{"compound": "C30H24N4", "space_group": "P-1", "method": "r2SCAN+rVV10", "mean atoms-in-molecules (AIM) charge on C [e]": 0.13, "mean atoms-in-molecules (AIM) charge on H [e]": 0.06, "mean atoms-in-molecules (AIM) charge on N [e]": -1.32}
{"compound": "Fe12Ge3As2", "space_group": "R32", "method": "r2SCAN", "magnetisation μ0M [T]": 1.71, "spin polarization at the Fermi level [%]": -42}
{"compound": "C15H13N3", "space_group": "P-1", "method": "r2SCAN+rVV10 shifted to the HSE06 gap", "direct-transition absorption onset at α = 1 × 10⁴ cm⁻¹ [eV]": 3.87, "calculated E_onset − Eg [eV]": 0.01, "direct-transition absorption onset at α = 10 × 10⁴ cm⁻¹ [eV]": 3.87, "absorption coefficient at 589 nm from direct transitions [per μm]": 0.00, "η_max of an ideal 0.5 μm thick solar cell (direct transitions only) [%]": 0.1}
{"compound": "CaNi6Ga6", "space_group": "Immm", "method": "r2SCAN", "reflectivity at 450 nm [%]": 46, "reflectivity at 550 nm [%]": 55, "reflectivity at 633 nm [%]": 65, "reflectivity at 650 nm [%]": 66}